hybrid DFT (HSE06) gives Cu2As in Fm-3m (in the Rh2As lattice) a calculated bandgap of 0.0 eV.

HSEsol gives Na2LiBi in P63/mmc (in the Na2LiSb lattice) a calculated bandgap of 0.6 eV.

DFT (r2SCAN) gives Rb2CrH5 in P4/mmm (remark: not the ground state) a calculated bandgap of 1.9 eV.

MN12-SX gives C2HgN2S2 in P21/c (in the C2HgN2Se2 lattice) a calculated bandgap of 3.9 eV.

HSE06+D3(BJ) gives SnHfSSe3 in P3m1 a calculated bandgap of 1.0 eV.

GFN1-xTB (tight binding) predicts that Ge7Si3 in R3m ((11-20) in-plane biaxial strain of +1.6%) (remark: doubtful: the gap is so narrow that the bands may be crossed or inverted) has a calculated bandgap of 0.1 eV.

DFT (r2SCAN) gives K3AgC4N4 in R3c a calculated bandgap of 4.8 eV.

PBE0 predicts that KMgZnBO3Br2 in R3 has a calculated bandgap of 6.3 eV.

GAM gives Zr2TiRh9 in P-3m1 a calculated bandgap of 0.0 eV.

r²SCAN+rVV10 gives NiPd2Pt3Sb6 in R-3 a calculated bandgap of 0.0 eV.

hybrid DFT (HSE06) predicts that TaMo5 in P2/m (+2% strain along [100], no Poisson relaxation) has a calculated bandgap of 0.0 eV.

MS0 gives Ba3MgAg2 in P4/mmm (on the lattice of Ca3MgAg2) a calculated bandgap of 0.0 eV.

r²SCAN+D3(BJ) predicts that FeS in P4/nmm (+1% uniaxial strain parallel to [100]) has a calculated bandgap of 0.0 eV. In the lab, unstrained FeS (phase not stated) shows a band gap of 0.1 eV.

hybrid DFT (HSE06) predicts that InGaAlBAs4 in I-4 has a calculated bandgap of 1.6 eV.

hybrid DFT (HSE06) predicts that BaAu2SnS4 in I222 has a calculated bandgap of 1.9 eV.

DD-RSH-CAM predicts that Sc2S3 in R-3 (at 0.5 GPa) has a calculated bandgap of 2.8 eV. In experiments on Sc2S3 (Fddd) at ambient pressure, the band gap is 2.8 eV.